First-principles data

TaPt2 (I4/mmm, #139), (110) face, film 9.5 angstroms in thickness
functional: r2SCAN
density of states N(E) averaged over approximately EF ± 0.2 eV: 0.508 states/eV per atom

In5Al (Cmmm, #65)
functional: r2SCAN+SOC
volume: 24.8 Å³ per atom